| Compound | Symmetry | Case | Theory | Remark | Result |
|---|---|---|---|---|---|
| (010)-oriented GaInS3 surface | Cc, #9 | thickness t = 10.0 Å | AM05 | doubtful: it includes the strain energy of another functional's geometry | E_surf 0.6 J/m^2 |
| Hf3TiTe8 | P2/m | - | PBE+D3(BJ) | - | Hf–neighbour distance averaged over the 6 closest atoms 2.858 Å |
| ordered Cd0.5Hg0.5S0.5Te0.5 | P2, #3 | P-on-Te substitution (PTe) (next to 2 Cd and 2 Hg), substituted fraction x = 1/6 | PBE | - | length of lattice vector a 7.743 Å; length of lattice vector b 4.225 Å; unit cell dimension c 10.05 Å; average bond length at the dopant site (4 nearest neighbors) 2.599 Å; relative change in mean atomic volume -3.115 % |
| WMo3S6Se2 | P3m1 | neutral S vacancy (site 3 of 6), 36-atom cell, from the pure elements | PBE+D3(BJ) | - | formation energy 3.6 eV |
| ordered Sb2Se1.5Te1.5 | Cm, #8 | 2D sheet, 1L | HSE06@PBE | doubtful | ionization potential 5.5 eV |
| ordered PtS0.5SeTe0.5 | P3m1, #156 | 2D sheet, 3-layer | LDA | - | density of states N(E) averaged over approximately EF ± 0.2 eV 0.254 states/eV per atom |
| Cd2Te3Zn | Cm, #8 | - | PBEsol | - | volume 32 Å³ per atom |
| (001)-oriented CoNiSi2 surface | P2_1, #4 | thickness t = 8.8 Å | PBEsol | - | density of states N(E) averaged over approximately EF ± 0.2 eV 0.494 states/eV per atom |
| WSSe | P-6m2 | neutral S-on-Se antisite (site 1 of 2), 36-atom cell, from the pure elements | PET-OMat-S+D3(BJ) (machine-learned potential) | - | formation energy -0.6 eV |
| yttrium orthoaluminate (YAlO3) | R32, #155 | Ti-on-Y substitution (TiY), 12.5% Ti doping | r2SCAN | - | M_tot per cell 0.999 μ_B; largest on-site spin moment 0.780 μ_B |
| (100)-oriented FeNi3 surface | I4/mmm, #139 | thickness t = 7.0 Å | PBEsol | - | nearest-neighbor distance averaged over all atoms 2.411 Å; separation of the film's two opposite outermost atomic planes 5.152 Å; minimum interatomic distance 2.403 Å |
| FeB-type HfSi | Pnma | (001) surface, 13.1 Å film | revPBE | - | density of states N(E) averaged over approximately EF ± 0.2 eV 0.597 states/eV per atom |